Calculated properties

When hexagonal carborundum (P6<sub>3</sub>/mmc) is calculated with revPBE (remark: doubtful: it includes the strain energy of another functional's geometry), the energy relative to the P63mc structure is 792.4 meV/atom.
When 15R-ZnS (R3m) is calculated with Stillinger-Weber (force field), the energy relative to the P63mc structure is 0.01 meV/atom.